1. Pt5ScP [P4/mmm, tetragonal], neutral Sc-site vacancy, 28-atom cell: DFT-PBEsol average DOS within approximately ±0.4 eV of the Fermi level 0.385 states/eV per atom
2. Cu5PtCo [Cm, monoclinic]: DFT-r2SCAN net magnetization 0.3 μB per atom
3. Rh2NiPtGe2 [P-4m2]: DFT-PBEsol compression modulus 198 GPa
4. KHBr2 [I4/mcm, tetragonal], S-on-Br substitution, 1 in 16: DFT-HSE06 substitution energy E_sub 2.2 eV
5. CuRh3Sc4(110) surface [P4/mmm, tetragonal], 9.0 Å film: SevenNet-l3i5 (machine-learned potential) specific surface energy 1.1 J m-2
6. Au4GeSb3 [Pm-3m, cubic], Ni-on-Au substitution (next to 6 Sb), 1 in 16: AM05 average DOS within approximately ±0.4 eV of the Fermi level 0.425 states/eV per atom
7. BeP2 [C2/c, monoclinic], Pb-on-P substitution (site 1 of 5), 1 in 16: HSE12s (remark: doubtful) total spin moment per cell 0.000 Bohr magnetons, max. atomic spin moment ms 0.000 Bohr magnetons
8. TiMoS2Se2 [P3m1]: DFT-r2SCAN average DOS within approximately ±0.4 eV of the Fermi level 0.262 states/eV per atom